First-principles data

With BEEF-vdW, we obtain for a neutral La monovacancy in La1 Zn4 in Cmcm (supercell size: 30 atoms) a N(E) within ~0.4 eV of E_F of 0.634 states/eV per atom. With CAM-B3LYP, we obtain for As4 La3 Sc1 Te4 in Pm (remark: doubtful: it includes the strain energy of another functional's geometry) a mixing enthalpy with respect to Pnma ScAsTe and Pnma LaAsTe of 22.67 meV per atom.